Calculated properties

r²SCAN run on Cs2K4Pd3C6 [P31m] finished: density = 3.48 g/cc, formation energy ΔEcp relative to the most competing phases = 17 meV atom⁻¹, atomisation energy per atom = 4.23 eV/atom